GaZr2C in R3m | r2SCAN | formation energy from the elements -0.83 eV atom⁻¹
NiFe2Mn in I4/mmm, under biaxial strain of -1% in the (001) plane | MEAM (force field) | strain energy E_s 1.075 meV/atom | direction-averaged in-plane stress σ_ip (positive for tension) -1.522 GPa
CaAl2SiSn in P3m1 | PBEsol | volume 23.0 Å^3/atom
NiPt in Pm-3m, on the lattice of NiAl | HSE06 | calculated electronic band gap 0.00 eV; vs experiment: unstrained Pt0.5Ni0.5 (alloy, disordered fcc, Fm-3m): band gap 0 eV (a metal, no gap)